According to harmonic transition-state theory on RPBE//rev-vdW-DF2, *CHC(CF3)(O)O → *CHC(CF3)O + *O over Ir(100) (remark: the barrier may be too low, as DFT didn't follow the whole path) has a base-10 logarithm of the forward reaction rate constant in s⁻¹ at 200 °C of 12.2, a base-10 logarithm of the forward reaction rate constant in s⁻¹ at 300 °C of 12.4, a base-10 logarithm of the forward reaction rate constant in s⁻¹ at 400 °C of 12.5 and a log10 of the reverse rate constant in s⁻¹ at 300 °C, per site at unit coverages of 6.9.